[r2SCAN] orthorhombic Ca2 Co1 Rh1 Sn4 (Amm2): calculated fundamental gap including spin–orbit effects = 0.00 eV
[r2SCAN] Zr6TiBi2 (P-62m): calculated fundamental gap including spin–orbit effects = 0.00 eV
[r2SCAN+rVV10] rhombohedral C1 Te2 V2 (R-3m): calculated fundamental gap including spin–orbit effects = 0.00 eV
[r2SCAN] U2Ga3Al (P63/mmc): calculated fundamental gap including spin–orbit effects = 0.00 eV
[r2SCAN] monoclinic Ce2 N6 Np1 Ta1 (P2_1/c): calculated fundamental gap including spin–orbit effects = 0.00 eV
[r2SCAN] tetragonal Ac2 Li1 Pt4 Si3 (P-4m2): calculated fundamental gap including spin–orbit effects = 0.00 eV
[r2SCAN] orthorhombic Cr1 Si2 Ta1 (Pbam): calculated fundamental gap including spin–orbit effects = 0.00 eV
[r2SCAN] orthorhombic Bi1 Mg14 Sn1 (Amm2): calculated fundamental gap including spin–orbit effects = 0.00 eV